Computed values

formula  functional  remark  result
surface reaction COOH_ads → COH_ads + O_ads on single-crystal Rh(111)  harmonic transition-state theory on optB88-vdW//rev-vdW-DF2  the same calculation in rev-vdW-DF2 missed its lab check on barriers  log₁₀ of the forward rate constant kf (s⁻¹) at 200 °C -3.5; log₁₀ of the forward rate constant kf (s⁻¹) at 300 °C -0.6; log₁₀ of the forward rate constant kf (s⁻¹) at 400 °C 1.4; log10 of the reverse rate coefficient in s⁻¹ per surface site at 300 °C, for unit coverages of the reacting species -1.6
cyclo[C(CH2CH3)CH2CH2CH2CH2]* → cyclo[C(CH2CH3)CH2CH2CH2CH]* + H* on Ru(10-15)  harmonic transition-state theory on rev-vdW-DF2  this method missed its lab check on barriers  log₁₀ of the forward rate constant kf (s⁻¹) at 200 °C 13.0; log₁₀ of the forward rate constant kf (s⁻¹) at 300 °C 13.1; log₁₀ of the forward rate constant kf (s⁻¹) at 400 °C 13.1; log10 of the reverse rate coefficient in s⁻¹ per surface site at 300 °C, for unit coverages of the reacting species 5.5
the reaction MoO2Br* → MoOBr* + O* on Si-terminated tetragonal MoSi2(112)  harmonic transition-state theory on optB88-vdW//rev-vdW-DF2  the same calculation in rev-vdW-DF2 missed its lab check on barriers; the surface itself rearranges  log₁₀ of the forward rate constant kf (s⁻¹) at 200 °C 2.1; log₁₀ of the forward rate constant kf (s⁻¹) at 300 °C 4.0; log₁₀ of the forward rate constant kf (s⁻¹) at 400 °C 5.3
CH3CH(CH3)NCH2(a) → CH3CH(CH3)NCH(a) + H(a) on NiAl(110)-Al/Ni  harmonic transition-state theory on optB88-vdW//rev-vdW-DF2  the same calculation in rev-vdW-DF2 missed its lab check on barriers  log₁₀ of the forward rate constant kf (s⁻¹) at 200 °C 8.6; log₁₀ of the forward rate constant kf (s⁻¹) at 300 °C 9.4; log₁₀ of the forward rate constant kf (s⁻¹) at 400 °C 9.9; log10 of the reverse rate coefficient in s⁻¹ per surface site at 300 °C, for unit coverages of the reacting species 7.8; log10 of the reaction probability per incident gas molecule at 300 °C 0.0
the reaction CF4* → CF3* + F* on Ir(111)  harmonic transition-state theory on optB88-vdW//rev-vdW-DF2  the same calculation in rev-vdW-DF2 missed its lab check on barriers  log₁₀ of the forward rate constant kf (s⁻¹) at 200 °C -7.4; log₁₀ of the forward rate constant kf (s⁻¹) at 300 °C -3.8; log₁₀ of the forward rate constant kf (s⁻¹) at 400 °C -1.3; log10 of the reverse rate coefficient in s⁻¹ per surface site at 300 °C, for unit coverages of the reacting species -5.4; log10 of the reaction probability per incident gas molecule at 300 °C -16.7
CHNC(CH₃)NC(a) → CNC(CH₃)NC(a) + H(a) on the Ni(111) facet  harmonic transition-state theory on rev-vdW-DF2  this method missed its lab check on barriers  log₁₀ of the forward rate constant kf (s⁻¹) at 200 °C 13.0; log₁₀ of the forward rate constant kf (s⁻¹) at 300 °C 13.1; log₁₀ of the forward rate constant kf (s⁻¹) at 400 °C 13.1; log10 of the reverse rate coefficient in s⁻¹ per surface site at 300 °C, for unit coverages of the reacting species 5.4
reaction Ta(NH2)* → Ta* + NH2* on N-terminated ε-TaN(10-11)  harmonic transition-state theory on rev-vdW-DF2  this method missed its lab check on barriers  log₁₀ of the forward rate constant kf (s⁻¹) at 200 °C 2.5; log₁₀ of the forward rate constant kf (s⁻¹) at 300 °C 4.4; log₁₀ of the forward rate constant kf (s⁻¹) at 400 °C 5.6; log10 of the reverse rate coefficient in s⁻¹ per surface site at 300 °C, for unit coverages of the reacting species 6.1
surface reaction SiF2I* → SiF2* + I* on the Si-terminated IrSi(011) surface (axes b < a < c)  harmonic transition-state theory on RPBE//rev-vdW-DF2  -  log₁₀ of the forward rate constant kf (s⁻¹) at 200 °C 11.5; log₁₀ of the forward rate constant kf (s⁻¹) at 300 °C 11.6; log₁₀ of the forward rate constant kf (s⁻¹) at 400 °C 11.7; log10 of the reverse rate coefficient in s⁻¹ per surface site at 300 °C, for unit coverages of the reacting species 6.2
cleavage of hydrogen from surface-bound N(CH3)2, with CH3NCH2 and H both staying adsorbed, on θ-CuAl2(001) terminated by aluminum  harmonic transition-state theory on r²SCAN+rVV10//rev-vdW-DF2  the same calculation in rev-vdW-DF2 missed its lab check on barriers; the barrier may be too low, as DFT didn't follow the whole path  log₁₀ of the forward rate constant kf (s⁻¹) at 200 °C 1.7; log₁₀ of the forward rate constant kf (s⁻¹) at 300 °C 3.7; log₁₀ of the forward rate constant kf (s⁻¹) at 400 °C 5.1; log10 of the reverse rate coefficient in s⁻¹ per surface site at 300 °C, for unit coverages of the reacting species 2.0
surface reaction NH2_ads → NH_ads + H_ads on single-crystal Mo(110)  harmonic transition-state theory on optB88-vdW//rev-vdW-DF2  the same calculation in rev-vdW-DF2 missed its lab check on barriers  log₁₀ of the forward rate constant kf (s⁻¹) at 200 °C 8.5; log₁₀ of the forward rate constant kf (s⁻¹) at 300 °C 9.3; log₁₀ of the forward rate constant kf (s⁻¹) at 400 °C 9.9; log10 of the reverse rate coefficient in s⁻¹ per surface site at 300 °C, for unit coverages of the reacting species 0.4
the reaction SiH2CH3* → SiHCH3* + H* on Ni-terminated δ-Ni2Si(100) (axes b < a < c)  harmonic transition-state theory on RPBE//rev-vdW-DF2  -  log₁₀ of the forward rate constant kf (s⁻¹) at 200 °C 10.1; log₁₀ of the forward rate constant kf (s⁻¹) at 300 °C 10.7; log₁₀ of the forward rate constant kf (s⁻¹) at 400 °C 11.1; log10 of the reverse rate coefficient in s⁻¹ per surface site at 300 °C, for unit coverages of the reacting species 13.0
CO2(a) → CO(a) + O(a) on NiSi(111)-Ni/Si  harmonic transition-state theory on RPBE//rev-vdW-DF2  -  log₁₀ of the forward rate constant kf (s⁻¹) at 200 °C 7.9; log₁₀ of the forward rate constant kf (s⁻¹) at 300 °C 8.9; log₁₀ of the forward rate constant kf (s⁻¹) at 400 °C 9.6; log10 of the reverse rate coefficient in s⁻¹ per surface site at 300 °C, for unit coverages of the reacting species 3.2; log10 of the reaction probability per incident gas molecule at 300 °C -4.8